Simulation summary

With DFT (PBEsol), we obtain for a neutral Ti vacancy (site 3 of 3) in TaTi5C4Si2 (P-3m1) (48-atom cell) a N(E) within ~0.4 eV of EF of 0.334 states/eV per atom.
With DFT (r2SCAN), we obtain for Ti5NbRu6 (Immm) a N(E) within ~0.4 eV of EF of 0.404 states/eV per atom.
Calculations on Al3Co3Si (No. 166) with DFT (PBEsol) yield a N(E) within ~0.4 eV of EF of 0.562 states/eV per atom, a spin polarization around the Fermi energy of -0.42 % and a maximum atom-resolved spin moment of 0.291 μB.
Calculations on Ga substituting for Pt in CoPt3 (Pm-3m) (16.7% Ga) with DFT (r2SCAN) yield a N(E) within ~0.4 eV of EF of 0.946 states/eV per atom, a spin polarization around the Fermi energy of -55.06 %, a net spin magnetisation per cell of 5.322 μB and a maximum atom-resolved spin moment of 2.091 μB.
Calculations on a neutral interstitial H atom (H_i) in Sn2CoTa6 (No. 157) (supercell of 27 atoms) with SG4 yield a N(E) within ~0.4 eV of EF of 0.642 states/eV per atom.
Calculations on a substitutional Be impurity at the Mn site (Be_Mn) (5-fold site) in Mn3N2 (No. 139) (1/24 substitution) with DFT (PBEsol) yield a N(E) within ~0.4 eV of EF of 0.623 states/eV per atom, a spin polarization around the Fermi energy of 1.07 %, a net spin magnetisation per cell of 3.802 μB and a maximum atom-resolved spin moment of 2.364 μB.
Calculations on Ga2Ti3O (No. 213) with hybrid DFT (HSE06) yield a N(E) within ~0.4 eV of EF of 0.254 states/eV per atom.
With DFT (r2SCAN), we obtain for an isolated sheet of Si2Te3 a N(E) within ~0.4 eV of EF of 0.334 states/eV per atom.
Calculations on a neutral La-on-In antisite in MgLaZn2In (I-4m2) (25-atom cell) with hybrid DFT (HSE06) yield a N(E) within ~0.4 eV of EF of 0.409 states/eV per atom.
Calculations on a substitutional Au impurity at the W site (Au_W) in WGe2 (No. 139) (1/9 substitution) with SOGGA11 yield a N(E) within ~0.4 eV of EF of 0.267 states/eV per atom.
Calculations on InPd3As (No. 1) with DFT (r2SCAN) yield a N(E) within ~0.4 eV of EF of 0.365 states/eV per atom.
Calculations on Tl substituting for Ga (4-fold site) in Sr2Ni4Ga3Sn (C222) (1 in 9) with HISS yield a N(E) within ~0.4 eV of EF of 0.376 states/eV per atom.
With DFT (LDA), we obtain for Ga3Fe5 (No. 65) a N(E) within ~0.4 eV of EF of 0.947 states/eV per atom, a spin polarization around the Fermi energy of -58.60 % and a maximum atom-resolved spin moment of 1.931 μB.
With DFT (r2SCAN), we obtain for a neutral Np vacancy in NpAs2 (P4/nmm) (24-atom cell) a N(E) within ~0.4 eV of EF of 0.782 states/eV per atom, a spin polarization around the Fermi energy of 33.67 % and a maximum atom-resolved spin moment of 3.052 μB.
With DFT (r2SCAN), we obtain for a substitutional Ge impurity at the Si site (Ge_Si) (site 5 of 5) in Ni2PtCoSi5 (No. 156) (1/20 substitution) a N(E) within ~0.4 eV of EF of 0.362 states/eV per atom.
With optB88-vdW, we obtain for a substitutional Ru impurity at the vanadium site (Ru_V) in A15 V3Si (No. 223) (1/24 substitution) a N(E) within ~0.4 eV of EF of 1.168 states/eV per atom.